DFT results

According to AM05, Ti3RuCu4 in P4/mmm (remark: doubtful: it includes the strain energy of another functional's geometry) has an energy of formation of -0.25 eV/atom.
At the r²SCAN level, AsB₄PSb₂ in Pmm2 (at a pressure of 6 GPa) shows a lowest optical phonon at the zone centre (negative if imaginary) of 114.2 cm⁻¹.
At the LDA level, AsBiHgSn in I2₁2₁2₁ (remark: without LO-TO splitting) shows a top optical phonon of 197 cm-1.
At the GGA-PBEsol level, Hg₃Mg₂STe₄ in R3m shows a volume of 32.1 Å³/atom.
At the GGA-PBEsol level, BGaInSb₃ in Cm shows an energy of formation of 0.17 eV/atom.
At the r²SCAN level, NbTa₆ in R-3 shows a lowest optical phonon at the zone centre (negative if imaginary) of 80.88 cm⁻¹.
According to r²SCAN, beta-BaHfO₈P₂ has a volume of 14.9 Å³/atom.
At the GGA-PBEsol level, Mg₆O₈Pb in Fm-3m shows a volume of 10.7 Å³/atom.
According to r2SCAN-L, Ag₃CaGa₂ in Cmmm has a density of states within about 0.2 eV of the Fermi level of 0.347 states/eV per atom.
According to HSE, Ni₃Pd in I4/mmm (remark: doubtful: the run may have ended in a false, metastable or unconverged electronic or spin state; without LO-TO splitting) has a top optical phonon of 269 cm-1.
According to r²SCAN, InGaPSb in R3m has a lowest optical phonon at the zone centre (negative if imaginary) of 46.13 cm⁻¹.
At the HSE level, MnPd₇ in Fm-3m (remark: not the ground state) shows a bulk modulus of 164 GPa.